[r2SCAN+rVV10] LaF3(s) in P-3c1, etch reaction LaF3(s) + 2 C2H6(g) → LaF(C2H5)2(g) + 2 HF(g): energy change of the overall reaction per etched atom = 10.14 eV
[rev-vdW-DF2//r2SCAN+rVV10] BaF2(s) in Fm-3m, etch reaction BaF2(s) + 2 Hacac(g) → Ba(acac)2(g) + 2 HF(g) (remark: only r2SCAN+rVV10 has a lab check's verdict): energy change of the overall reaction per etched atom = 3.37 eV
[rev-vdW-DF2//r2SCAN+rVV10] CdF2 (111) surface, reaction Cd* + 2 F* + Al(CH3)3(g) → Cd vacancy + CdF(CH3)(g) + AlF(CH3)2(g) at a top Cd atom (originally bonded to 7 F), 1.50 nm² cell (remark: r2SCAN+rVV10 missed its lab check on which materials etch): energy change of the overall reaction per etched atom = 2.06 eV
[ωB97M-V//r2SCAN+rVV10] InF3 (01-12) surface, reaction In* + 3 F* + pyridine(g) → In vacancy + InF3(py)(g) (py = pyridine) at a top In atom (originally bonded to 6 F), 1.17 nm² cell (remark: not checked against measurements): energy change of the overall reaction per etched atom = 3.24 eV
[HSE06-D3(BJ)//r2SCAN+rVV10] NiCl2(s) in R-3m, etch reaction NiCl2(s) + 2 CH4(g) → Ni(CH3)2(g) + 2 HCl(g) (remark: only r2SCAN+rVV10 has a lab check's verdict; another spin state is close in energy): energy change of the overall reaction per etched atom = 6.40 eV
[RPBE//r2SCAN+rVV10] fluorinated β-Ga2O3 (010) surface with an F coverage of 11.6 nm⁻², reaction Ga* + 3 F* + 3 HBr(g) → Ga vacancy + GaBr3(g) + 3 HF(g) at a top Ga atom (originally bonded to 3 F and 2 O), 1.37 nm² cell (remark: r2SCAN+rVV10 missed its lab check on which materials etch; the surface is metastable, as it has a lower form): energy change of the overall reaction per etched atom = 0.70 eV
[ωB97M-V//r2SCAN+rVV10] ScF3(s) in Pm-3m, etch reaction ScF3(s) + CH4(g) → ScF2(CH3)(g) + HF(g) (remark: only r2SCAN+rVV10 has a lab check's verdict): energy change of the overall reaction per etched atom = 6.35 eV
[rev-vdW-DF2//r2SCAN+rVV10] HfF4(s) in C2/c, etch reaction HfF4(s) + 2 CH3OH(g) → HfF2(OCH3)2(g) + 2 HF(g) (remark: only r2SCAN+rVV10 has a lab check's verdict): energy change of the overall reaction per etched atom = 2.73 eV
[ωB97M-V//r2SCAN+rVV10] amorphous Al2O3 with 7.2 F per nm², reaction Al* + 3 F* + Hhfac(g) → Al vacancy + AlF2(hfac)(g) + HF(g) at a top Al atom (originally bonded to 2 O and 2 F), 1.11 nm² cell (remark: r2SCAN+rVV10 missed its lab check on which materials etch; one patch of a glass that a learned potential made; the surface is metastable, as it has a lower form): energy change of the overall reaction per etched atom = 2.23 eV
[ωB97M-V//r2SCAN+rVV10] fluorinated monoclinic HfO2(-111), with 18.3 F per nm², reaction Hf* + 4 F* + CH4(g) → Hf vacancy + HfF3(CH3)(g) + HF(g) at a top Hf atom (originally bonded to already come out onto the surface, 6.3 Å from its site, and has 6 F), in a rebuilt form of the surface, 1.31 nm² cell (remark: r2SCAN+rVV10 missed its lab check on which materials etch; the surface has many rebuilt forms, and lower ones may exist; the surface is metastable, as it has a lower form): energy change of the overall reaction per etched atom = 5.15 eV
[ωB97M-V//r2SCAN+rVV10] bulk MnCl2 in R-3m, etch reaction MnCl2(s) + pyridine(g) → MnCl2(py)(g) (py = pyridine) (remark: only r2SCAN+rVV10 has a lab check's verdict): energy change of the overall reaction per etched atom = 1.16 eV
[rev-vdW-DF2//r2SCAN+rVV10] fluorinated wurtzite ZnO(10-10), with 11.9 F per nm², reaction Zn* + 2 F* + pyridine(g) → Zn vacancy + ZnF2(py)(g) (py = pyridine) at a top Zn atom (originally bonded to 4 F and 1 O), 1.34 nm² cell (remark: not checked against measurements; the surface is metastable, as it has a lower form): energy change of the overall reaction per etched atom = 1.18 eV
[rev-vdW-DF2//r2SCAN+rVV10] amorphous AlOF model, reaction Al* + 3 F* + 3 H(Me2amd)(g) → Al vacancy + Al(Me2amd)3(g) + 3 HF(g) (Me2amd = N,N'-dimethylacetamidinate) at a top Al atom (originally bonded to 4 F and 2 O), in a rebuilt form of the surface, 1.39 nm² cell (remark: r2SCAN+rVV10 missed its lab check on which materials etch; one site of one small amorphous model): energy change of the overall reaction per etched atom = 5.59 eV
[RPBE//r2SCAN+rVV10] amorphous AlF3 model, reaction Al* + 3 F* + HBr(g) → Al vacancy + AlF2Br(g) + HF(g) at a top Al atom (originally bonded to 5 F), 1.39 nm² cell (remark: r2SCAN+rVV10 missed its lab check on which materials etch; one site of one small amorphous model): energy change of the overall reaction per etched atom = 2.62 eV
[RPBE//r2SCAN+rVV10] amorphous HfF4 model, reaction Hf* + 4 F* + 3 HBr(g) → Hf vacancy + HfFBr3(g) + 3 HF(g) at a top Hf atom (originally bonded to 6 F), 1.39 nm² cell (remark: r2SCAN+rVV10 missed its lab check on which materials etch; one site of one small amorphous model): energy change of the overall reaction per etched atom = 1.40 eV
[r2SCAN+rVV10] F-terminated m-HfO2(-111) (18.3 F nm⁻²), reaction Hf* + 4 F* + 2 Hacac(g) → Hf vacancy + HfF2(acac)2(g) + 2 HF(g) at a top Hf atom (originally bonded to already come out onto the surface, 6.3 Å from its site, and has 6 F), in a rebuilt form of the surface, 1.31 nm² cell (remark: this method missed its lab check on which materials etch; the surface has many rebuilt forms, and lower ones may exist; the surface is metastable, as it has a lower form): energy change of the overall reaction per etched atom = 2.27 eV